DFT results

Bi2 O9 Se3 [P2₁/c, no. 14], p-type carriers by r2SCAN + spin-orbit coupling (remark: The holes are so heavy that they may hop rather than move in bands, which the calculation assumes) -> thermopower at 900 K for a doping level of 1e+18 cm⁻³ 812 μV/K, thermopower at 900 K for a doping level of 1e+19 cm⁻³ 614 μV/K, thermopower at 900 K for a doping level of 1e+20 cm⁻³ 415 μV/K, thermopower at 900 K for a doping level of 1e+21 cm⁻³ 220 μV/K
ZnSe [R3m], holes by HSE06 + spin-orbit coupling -> thermopower at 900 K for a doping level of 1e+18 cm⁻³ 652 μV/K, thermopower at 900 K for a doping level of 1e+19 cm⁻³ 454 μV/K, thermopower at 900 K for a doping level of 1e+20 cm⁻³ 261 μV/K, thermopower at 900 K for a doping level of 1e+21 cm⁻³ 105 μV/K
Mg1 N6 Si2 Sr4 [Fddd, no. 70], p-type carriers by HSE06 + spin-orbit coupling -> thermopower at 900 K for a doping level of 1e+18 cm⁻³ 770 μV/K, thermopower at 900 K for a doping level of 1e+19 cm⁻³ 572 μV/K, thermopower at 900 K for a doping level of 1e+20 cm⁻³ 374 μV/K, thermopower at 900 K for a doping level of 1e+21 cm⁻³ 179 μV/K
O3 Tl4 [P2₁/m, no. 11], mobile electrons by r2SCAN + spin-orbit coupling (remark: The undoped crystal's own electrons and holes change the coefficient by 10 μV/K or more up to 10¹⁸ per cm³ at 900 K, and the second set's often at heavier doping and lower temperature too. Those values hang on the gap, and on giving electrons and holes the same relaxation time. r2SCAN usually makes a gap too narrow. HSE06 gives these bands a gap of 1.19 eV) -> thermopower at 900 K for a doping level of 1e+18 cm⁻³ -500 μV/K, thermopower at 900 K for a doping level of 1e+19 cm⁻³ -357 μV/K, thermopower at 900 K for a doping level of 1e+20 cm⁻³ -181 μV/K, thermopower at 900 K for a doping level of 1e+21 cm⁻³ -66 μV/K
ordered Mg₀.₄Hg₀.₂Zn₀.₄Se [I-4m2, no. 119], p-type carriers by HSE06 + spin-orbit coupling -> thermopower at 900 K for a doping level of 1e+18 cm⁻³ 689 μV/K, thermopower at 900 K for a doping level of 1e+19 cm⁻³ 491 μV/K, thermopower at 900 K for a doping level of 1e+20 cm⁻³ 296 μV/K, thermopower at 900 K for a doping level of 1e+21 cm⁻³ 117 μV/K
Cr1 Li2 O4 [R-3, no. 148], mobile electrons by HSE06 + spin-orbit coupling (remark: The electrons are so heavy that they may hop rather than move in bands, which the calculation assumes) -> thermopower at 900 K for a doping level of 1e+18 cm⁻³ -886 μV/K, thermopower at 900 K for a doping level of 1e+19 cm⁻³ -687 μV/K, thermopower at 900 K for a doping level of 1e+20 cm⁻³ -489 μV/K, thermopower at 900 K for a doping level of 1e+21 cm⁻³ -290 μV/K
CaBiO3 [R3], electrons by HSE06 + spin-orbit coupling -> thermopower at 900 K for a doping level of 1e+18 cm⁻³ -676 μV/K, thermopower at 900 K for a doping level of 1e+19 cm⁻³ -478 μV/K, thermopower at 900 K for a doping level of 1e+20 cm⁻³ -284 μV/K, thermopower at 900 K for a doping level of 1e+21 cm⁻³ -116 μV/K
C4H6ClLiN2 [Pca21], holes by HSE06 + spin-orbit coupling -> thermopower at 900 K for a doping level of 1e+18 cm⁻³ 751 μV/K, thermopower at 900 K for a doping level of 1e+19 cm⁻³ 553 μV/K, thermopower at 900 K for a doping level of 1e+20 cm⁻³ 353 μV/K, thermopower at 900 K for a doping level of 1e+21 cm⁻³ 144 μV/K
PbFCl-type PrOCl [P4/nmm], electrons by HSE06 hybrid DFT -> thermopower at 900 K for a doping level of 1e+18 cm⁻³ -555 μV/K, thermopower at 900 K for a doping level of 1e+19 cm⁻³ -358 μV/K, thermopower at 900 K for a doping level of 1e+20 cm⁻³ -177 μV/K, thermopower at 900 K for a doping level of 1e+21 cm⁻³ -107 μV/K
Nb2 O6 Sr1 [C2/m, no. 12], p-type carriers by HSE06 + spin-orbit coupling -> thermopower at 900 K for a doping level of 1e+18 cm⁻³ 866 μV/K, thermopower at 900 K for a doping level of 1e+19 cm⁻³ 667 μV/K, thermopower at 900 K for a doping level of 1e+20 cm⁻³ 469 μV/K, thermopower at 900 K for a doping level of 1e+21 cm⁻³ 273 μV/K
SnGe7Te8 [R3m], holes by r2SCAN + spin-orbit coupling (remark: The undoped crystal's own electrons and holes change the coefficient by 10 μV/K or more up to 10¹⁸ per cm³ at 600 K and up to 10¹⁹ at 900 K, and the second set's often at heavier doping and lower temperature too. Those values hang on the gap, and on giving electrons and holes the same relaxation time. r2SCAN usually makes a gap too narrow. HSE06 gives these bands a gap of 0.53 eV) -> thermopower at 900 K for a doping level of 1e+18 cm⁻³ 91 μV/K, thermopower at 900 K for a doping level of 1e+19 cm⁻³ 244 μV/K, thermopower at 900 K for a doping level of 1e+20 cm⁻³ 232 μV/K, thermopower at 900 K for a doping level of 1e+21 cm⁻³ 72 μV/K
orthorhombic PdSe₂, p-type carriers by HSE06 + spin-orbit coupling -> thermopower at 900 K for a doping level of 1e+18 cm⁻³ -20 μV/K, thermopower at 900 K for a doping level of 1e+19 cm⁻³ 285 μV/K, thermopower at 900 K for a doping level of 1e+20 cm⁻³ 232 μV/K, thermopower at 900 K for a doping level of 1e+21 cm⁻³ 68 μV/K
Ag6 F8 Sr1 [R-3, no. 148], mobile electrons by r2SCAN + spin-orbit coupling (remark: The undoped crystal's own electrons and holes change the coefficient by 10 μV/K or more up to 10¹⁸ per cm³ at 900 K, and the second set's often at heavier doping and lower temperature too. Those values hang on the gap, and on giving electrons and holes the same relaxation time. r2SCAN usually makes a gap too narrow. HSE06 gives these bands a gap of 2.39 eV) -> thermopower at 900 K for a doping level of 1e+18 cm⁻³ -557 μV/K, thermopower at 900 K for a doping level of 1e+19 cm⁻³ -380 μV/K, thermopower at 900 K for a doping level of 1e+20 cm⁻³ -192 μV/K, thermopower at 900 K for a doping level of 1e+21 cm⁻³ -59 μV/K
ZnGeN2 [I-42d], holes by HSE06 + spin-orbit coupling -> thermopower at 900 K for a doping level of 1e+18 cm⁻³ 773 μV/K, thermopower at 900 K for a doping level of 1e+19 cm⁻³ 575 μV/K, thermopower at 900 K for a doping level of 1e+20 cm⁻³ 380 μV/K, thermopower at 900 K for a doping level of 1e+21 cm⁻³ 201 μV/K
Ag1 In1 Te2 [P-4m2, no. 115], mobile electrons by HSE06 + spin-orbit coupling -> thermopower at 900 K for a doping level of 1e+18 cm⁻³ -270 μV/K, thermopower at 900 K for a doping level of 1e+19 cm⁻³ -203 μV/K, thermopower at 900 K for a doping level of 1e+20 cm⁻³ -127 μV/K
Cs2RbBiF6 [Fm-3m], holes by HSE06 + spin-orbit coupling -> thermopower at 900 K for a doping level of 1e+18 cm⁻³ 766 μV/K, thermopower at 900 K for a doping level of 1e+19 cm⁻³ 568 μV/K, thermopower at 900 K for a doping level of 1e+20 cm⁻³ 369 μV/K, thermopower at 900 K for a doping level of 1e+21 cm⁻³ 165 μV/K
ordered In₁.₅Al₀.₅F₃ [Fmmm, no. 69], mobile electrons by HSE06 + spin-orbit coupling -> thermopower at 900 K for a doping level of 1e+18 cm⁻³ -688 μV/K, thermopower at 900 K for a doping level of 1e+19 cm⁻³ -489 μV/K, thermopower at 900 K for a doping level of 1e+20 cm⁻³ -292 μV/K, thermopower at 900 K for a doping level of 1e+21 cm⁻³ -108 μV/K
Na6 P4 W1 [P6₃mc, no. 186], mobile electrons by HSE06 + spin-orbit coupling -> thermopower at 900 K for a doping level of 1e+18 cm⁻³ -758 μV/K, thermopower at 900 K for a doping level of 1e+19 cm⁻³ -560 μV/K, thermopower at 900 K for a doping level of 1e+20 cm⁻³ -362 μV/K, thermopower at 900 K for a doping level of 1e+21 cm⁻³ -167 μV/K
PbC4NH5S2 [P-1], electrons by HSE06 + spin-orbit coupling -> thermopower at 900 K for a doping level of 1e+18 cm⁻³ -742 μV/K, thermopower at 900 K for a doping level of 1e+19 cm⁻³ -544 μV/K, thermopower at 900 K for a doping level of 1e+20 cm⁻³ -345 μV/K, thermopower at 900 K for a doping level of 1e+21 cm⁻³ -141 μV/K
Ag2 Ba1 S1 Se3 Ti1 [P1, no. 1], p-type carriers by r2SCAN + spin-orbit coupling (remark: The undoped crystal's own electrons and holes change the coefficient by 10 μV/K or more up to 10¹⁸ per cm³ at 900 K, and the second set's often at heavier doping and lower temperature too. Those values hang on the gap, and on giving electrons and holes the same relaxation time. r2SCAN usually makes a gap too narrow. HSE06 gives these bands a gap of 1.33 eV) -> thermopower at 900 K for a doping level of 1e+18 cm⁻³ 355 μV/K, thermopower at 900 K for a doping level of 1e+19 cm⁻³ 344 μV/K, thermopower at 900 K for a doping level of 1e+20 cm⁻³ 169 μV/K
Ba1 Cu1 Er1 S3 [Cmcm, no. 63], p-type carriers by HSE06 hybrid DFT -> thermopower at 900 K for a doping level of 1e+18 cm⁻³ 704 μV/K, thermopower at 900 K for a doping level of 1e+19 cm⁻³ 506 μV/K, thermopower at 900 K for a doping level of 1e+20 cm⁻³ 313 μV/K, thermopower at 900 K for a doping level of 1e+21 cm⁻³ 141 μV/K
CsK2Sb [Fm-3m], electrons by r2SCAN + spin-orbit coupling -> thermopower at 900 K for a doping level of 1e+18 cm⁻³ -624 μV/K, thermopower at 900 K for a doping level of 1e+19 cm⁻³ -426 μV/K, thermopower at 900 K for a doping level of 1e+20 cm⁻³ -235 μV/K, thermopower at 900 K for a doping level of 1e+21 cm⁻³ -87 μV/K
Al1 O6 Sc1 Y2 [P2₁/c, no. 14], p-type carriers by HSE06 + spin-orbit coupling -> thermopower at 900 K for a doping level of 1e+18 cm⁻³ 806 μV/K, thermopower at 900 K for a doping level of 1e+19 cm⁻³ 608 μV/K, thermopower at 900 K for a doping level of 1e+20 cm⁻³ 411 μV/K, thermopower at 900 K for a doping level of 1e+21 cm⁻³ 226 μV/K
Ir1 O6 Sr2 Ta1 [C2/m, no. 12], mobile electrons by r2SCAN + spin-orbit coupling -> thermopower at 900 K for a doping level of 1e+18 cm⁻³ -722 μV/K, thermopower at 900 K for a doping level of 1e+19 cm⁻³ -524 μV/K, thermopower at 900 K for a doping level of 1e+20 cm⁻³ -326 μV/K, thermopower at 900 K for a doping level of 1e+21 cm⁻³ -140 μV/K
β-TaON [P21/c], electrons by r2SCAN + spin-orbit coupling -> thermopower at 900 K for a doping level of 1e+18 cm⁻³ -681 μV/K, thermopower at 900 K for a doping level of 1e+19 cm⁻³ -484 μV/K, thermopower at 900 K for a doping level of 1e+20 cm⁻³ -294 μV/K, thermopower at 900 K for a doping level of 1e+21 cm⁻³ -150 μV/K
Ga4 Ge1 Sb2 Te1 [I-42m, no. 121], mobile electrons by HSE06 + spin-orbit coupling -> thermopower at 900 K for a doping level of 1e+18 cm⁻³ -470 μV/K, thermopower at 900 K for a doping level of 1e+19 cm⁻³ -320 μV/K, thermopower at 900 K for a doping level of 1e+20 cm⁻³ -162 μV/K
CaB5O7F3 [Cmc21], holes by HSE06 + spin-orbit coupling -> thermopower at 900 K for a doping level of 1e+18 cm⁻³ 800 μV/K, thermopower at 900 K for a doping level of 1e+19 cm⁻³ 601 μV/K, thermopower at 900 K for a doping level of 1e+20 cm⁻³ 403 μV/K, thermopower at 900 K for a doping level of 1e+21 cm⁻³ 206 μV/K
VN [I41md], electrons by r2SCAN + spin-orbit coupling (remark: The undoped crystal's own electrons and holes change the coefficient by 10 μV/K or more up to 10¹⁹ per cm³ at 300 K, up to 10²⁰ at 600 K and up to 10²¹ at 900 K, and the second set's often at heavier doping and lower temperature too. Those values, of which some even have their sign reversed, hang on the gap, and on giving electrons and holes the same relaxation time. r2SCAN usually makes a gap too narrow. HSE06 gives these bands a gap of 0.34 eV) -> thermopower at 900 K for a doping level of 1e+18 cm⁻³ 33 μV/K, thermopower at 900 K for a doping level of 1e+19 cm⁻³ 27 μV/K, thermopower at 900 K for a doping level of 1e+20 cm⁻³ -38 μV/K, thermopower at 900 K for a doping level of 1e+21 cm⁻³ -194 μV/K
monoclinic LaVO₄, mobile electrons by r2SCAN + spin-orbit coupling (remark: The electrons are so heavy that they may hop rather than move in bands, which the calculation assumes) -> thermopower at 900 K for a doping level of 1e+18 cm⁻³ -853 μV/K, thermopower at 900 K for a doping level of 1e+19 cm⁻³ -655 μV/K, thermopower at 900 K for a doping level of 1e+20 cm⁻³ -456 μV/K, thermopower at 900 K for a doping level of 1e+21 cm⁻³ -258 μV/K
Mo3 S4 Te2 [P3m1, no. 156], mobile electrons by HSE06 + spin-orbit coupling -> thermopower at 900 K for a doping level of 1e+18 cm⁻³ -10 μV/K, thermopower at 900 K for a doping level of 1e+19 cm⁻³ -10 μV/K, thermopower at 900 K for a doping level of 1e+20 cm⁻³ -13 μV/K, thermopower at 900 K for a doping level of 1e+21 cm⁻³ -38 μV/K
ZnAs2O4 [P21/c], holes by HSE06 + spin-orbit coupling -> thermopower at 900 K for a doping level of 1e+18 cm⁻³ 819 μV/K, thermopower at 900 K for a doping level of 1e+19 cm⁻³ 620 μV/K, thermopower at 900 K for a doping level of 1e+20 cm⁻³ 422 μV/K, thermopower at 900 K for a doping level of 1e+21 cm⁻³ 227 μV/K
AuO [C2/c], electrons by r2SCAN + spin-orbit coupling (remark: The undoped crystal's own electrons and holes change the coefficient by 10 μV/K or more up to 10²¹ per cm³ at 300 K, up to 10²¹ at 600 K and up to 10²¹ at 900 K, and the second set's often at heavier doping and lower temperature too. Those values hang on the overlap, and on giving electrons and holes the same relaxation time. r2SCAN can close a real gap. HSE06 gives these bands a gap of 0.08 eV) -> thermopower at 900 K for a doping level of 1e+18 cm⁻³ -5 μV/K, thermopower at 900 K for a doping level of 1e+19 cm⁻³ -6 μV/K, thermopower at 900 K for a doping level of 1e+20 cm⁻³ -10 μV/K, thermopower at 900 K for a doping level of 1e+21 cm⁻³ -47 μV/K